First-principles data

[r²SCAN] tetragonal Pd8In2Te(113) slab (P4/mmm, tetragonal): surface energy γ = 1.11 J m-2
[r²SCAN] tetragonal Fe13Rh3(201) slab (P4/mmm, tetragonal): surface energy γ = 2.55 J m-2
[r²SCAN+rVV10] monoclinic Sr5Ti2N6(11-2) slab (C2/c, monoclinic): surface energy γ = 1.06 J m-2
[r²SCAN] Zn(N3)2 (C2), (110) surface, another cut (remark: may be polar): surface energy γ = 0.53 J m-2
[r²SCAN+rVV10] CaSc2Te4 (P2/m), (110) surface: surface energy γ = 0.58 J m-2
[r²SCAN] cubic ScMg2Zn(100) slab (F-43m, cubic): surface energy γ = 1.15 J m-2
[r²SCAN] AuCu3-type MgPd3(221) slab: surface energy γ = 1.53 J m-2
[r²SCAN] monoclinic Ta2O5(111) slab (C2, monoclinic) (remark: perhaps lowered by a distortion): surface energy γ = 0.36 J m-2
[r²SCAN+rVV10] geikielite (MgTiO3) (R-3, rhombohedral), (10-17)-oriented surface: surface energy γ = 1.39 J m-2
[r²SCAN] orthorhombic Y3CoO6(021) slab (Cmc2_1, orthorhombic): surface energy γ = 1.22 J m-2
[r²SCAN] orthorhombic Ba2Lu2O5(010) slab (Ima2, orthorhombic): surface energy γ = 1.09 J m-2
[r²SCAN+rVV10] triclinic Ta3Ni7(011) slab (P-1, triclinic), no spin: surface energy γ = 3.14 J m-2
[r²SCAN+U] LiNiAsO4 (Imma), (100) surface: surface energy γ = 1.28 J m-2
[r²SCAN] NaCa2LaF8 (I4/mmm), (101) surface: surface energy γ = 0.62 J m-2
[r²SCAN] β-BiNbO4(10-2) slab: surface energy γ = 0.69 J m-2
[r²SCAN] orthorhombic ScPdZn(001) slab (Cmcm, orthorhombic): surface energy γ = 1.48 J m-2
[r²SCAN+rVV10] monoclinic Hg2SiF5(021) slab (Cm, monoclinic): surface energy γ = 0.19 J m-2
[r²SCAN+rVV10] tetragonal PbPr2Se4(100) slab (I-42d, tetragonal) (remark: may be polar): surface energy γ = 0.81 J m-2
[r²SCAN] orthorhombic ZrTaOs(110) slab (Imma, orthorhombic): surface energy γ = 2.69 J m-2
[r²SCAN] orthorhombic MgAl2SiN4(010) slab (Pmn2_1, orthorhombic): surface energy γ = 2.14 J m-2
[r²SCAN+rVV10] monoclinic Li5TaO5(001) slab (C2/m, monoclinic): surface energy γ = 0.89 J m-2
[r²SCAN] hexagonal MoCo3(10-10) slab (P-6m2, hexagonal): surface energy γ = 2.00 J m-2
[r²SCAN] orthorhombic SrCd3O4(100) slab (Imm2, orthorhombic): surface energy γ = 0.72 J m-2
[r²SCAN+rVV10] MnNi6As (Fm-3m), (331) surface: surface energy γ = 2.31 J m-2
[r²SCAN+rVV10] tetragonal Hg2SnGeAs4(102) slab (I-4, tetragonal): surface energy γ = 0.62 J m-2
[r²SCAN] Nb2VB6 (P6/mmm), (11-26) surface: surface energy γ = 2.18 J m-2
[r²SCAN] cubic GeS2(210) slab (Fd-3m, cubic): surface energy γ = 0.15 J m-2
[r²SCAN+rVV10] rhombohedral InGeS(0001) slab (R-3m, rhombohedral): surface energy γ = 0.13 J m-2
[r²SCAN] tetragonal Cu5Zn2Ge(116) slab (I4/mmm, tetragonal): surface energy γ = 1.24 J m-2
[r²SCAN+rVV10] rhombohedral NaSb2Te4(0001) slab (R-3m, rhombohedral): surface energy γ = 0.17 J m-2
[r²SCAN] InS (I4/mmm), (310) surface: surface energy γ = 0.37 J m-2
[r²SCAN] cubic AcAlO3(210) slab (Pm-3m, cubic): surface energy γ = 1.62 J m-2